Computed values

At the DFT-PBEsol level, an iron-on-nickel substitution (site 3 of 3) in Pt₆Ni₅Si [C2/m] (1-in-15 replacement) (remark: doubtful) shows a density of electronic states g(E) within roughly 0.4 eV on either side of the Fermi level of 1.237 states/eV per atom and a total magnetization of the cell of 14.09 Bohr magnetons.

According to OFR2, Sn substituting for Pt in PtTe [R-3m] (7.14% Sn) has a density of electronic states g(E) within roughly 0.4 eV on either side of the Fermi level of 0.472 states/eV per atom.